{"compound": "ZrAuCu", "space_group": "I4mm", "method": "MACE-MPA-0 (machine-learned potential)", "remark": "without LO-TO splitting", "ω_max(Γ) [cm^-1]": 185}
{"compound": "Cs2AgCl", "space_group": "Cmcm", "method": "MACE-MPA-0 (machine-learned potential)", "remark": "without LO-TO splitting", "ω_max(Γ) [cm^-1]": 111}
{"compound": "Sc5Co4Ga", "space_group": "P4/mmm", "method": "GGA-PBEsol", "remark": "without LO-TO splitting", "ω_max(Γ) [cm^-1]": 316}
{"compound": "WMo3Ru4", "space_group": "P-6m2", "method": "PET-OMAD-S (machine-learned potential)", "remark": "without LO-TO splitting", "ω_max(Γ) [cm^-1]": 245}
{"compound": "GaAl4PAs4", "space_group": "Cm", "method": "PET-OMAD-S (machine-learned potential)", "remark": "without LO-TO splitting", "ω_max(Γ) [cm^-1]": 410}
{"compound": "Y2PdAg", "space_group": "P4/mmm", "method": "GGA-PBEsol", "remark": "without LO-TO splitting", "ω_max(Γ) [cm^-1]": 174}
{"compound": "Sc6IrSb2", "space_group": "P-62m", "method": "PET-OMAD-S (machine-learned potential)", "remark": "without LO-TO splitting", "ω_max(Γ) [cm^-1]": 270}
{"compound": "WRh4Pt4", "space_group": "I4/mmm", "method": "MACE-MPA-0 (machine-learned potential)", "remark": "without LO-TO splitting", "ω_max(Γ) [cm^-1]": 195}
{"compound": "V2RhGa", "space_group": "I4/mmm", "method": "GGA-PBEsol", "remark": "without LO-TO splitting", "ω_max(Γ) [cm^-1]": 311}
{"compound": "La3PtCu", "space_group": "C2/m", "method": "GGA-PBEsol", "remark": "without LO-TO splitting", "ω_max(Γ) [cm^-1]": 180}
{"compound": "Y3Ge2", "space_group": "P4/mbm", "method": "GGA-PBEsol", "remark": "without LO-TO splitting", "ω_max(Γ) [cm^-1]": 194}
{"compound": "Mg3Ir2RhGa3", "space_group": "P-62m", "method": "GGA-PBEsol", "remark": "without LO-TO splitting", "ω_max(Γ) [cm^-1]": 303}